{"formula": "I6K2Se", "sg": "No. 87", "xc": "r2SCAN+rVV10", "calculated density [g/cm3]": 4.39, "ΔE vs. competing phases [meV per atom]": 25, "energy of cohesion [eV per atom]": 2.22}
{"formula": "O4TiTl4", "sg": "No. 14", "xc": "r2SCAN+rVV10", "calculated density [g/cm3]": 7.83, "ΔE vs. competing phases [meV per atom]": 20, "energy of cohesion [eV per atom]": 4.46}
{"formula": "LaMgO4Y", "sg": "No. 129", "xc": "r²SCAN", "calculated density [g/cm3]": 5.71, "energy of cohesion [eV per atom]": 6.46}
{"formula": "MnNi2V5", "sg": "No. 115", "xc": "r²SCAN", "calculated density [g/cm3]": 7.14, "ΔE vs. competing phases [meV per atom]": 22, "energy of cohesion [eV per atom]": 4.66, "density of states at the Fermi level [per eV per atom]": 0.96}
{"formula": "Ga5O4Ru", "sg": "No. 2", "xc": "r²SCAN", "calculated density [g/cm3]": 7.41, "ΔE vs. competing phases [meV per atom]": 130, "energy of cohesion [eV per atom]": 4.59}
{"formula": "Cl8I2Mn", "sg": "No. 86", "xc": "r2SCAN+U+rVV10", "calculated density [g/cm3]": 2.95, "ΔE vs. competing phases [meV per atom]": 88}
{"formula": "Zr2As2Te", "sg": "P-3m1", "xc": "r2SCAN+rVV10", "calculated density [g/cm3]": 6.52, "ΔE vs. competing phases [meV per atom]": 36, "energy of cohesion [eV per atom]": 5.25, "density of states at the Fermi level [per eV per atom]": 0.35}
{"formula": "GdTaB4", "sg": "P6/mmm", "xc": "r²SCAN", "calculated density [g/cm3]": 10.02, "ΔE vs. competing phases [meV per atom]": 67, "energy of cohesion [eV per atom]": 6.80, "density of states at the Fermi level [per eV per atom]": 0.14}
{"formula": "NbP5Ti3", "sg": "No. 11", "xc": "r2SCAN+rVV10", "calculated density [g/cm3]": 4.59, "ΔE vs. competing phases [meV per atom]": 56, "energy of cohesion [eV per atom]": 5.46, "density of states at the Fermi level [per eV per atom]": 0.53}
{"formula": "MgCr2S4", "sg": "C2/m", "xc": "r2SCAN+rVV10", "calculated density [g/cm3]": 3.40, "energy of cohesion [eV per atom]": 4.32}
{"formula": "Hg2Zn3Te5", "sg": "C2", "xc": "r2SCAN+rVV10", "calculated density [g/cm3]": 6.72, "ΔE vs. competing phases [meV per atom]": 4, "energy of cohesion [eV per atom]": 2.29}
{"formula": "As4MgNi5", "sg": "No. 5", "xc": "r2SCAN+rVV10", "calculated density [g/cm3]": 7.34, "ΔE vs. competing phases [meV per atom]": 77, "energy of cohesion [eV per atom]": 4.17, "density of states at the Fermi level [per eV per atom]": 0.41}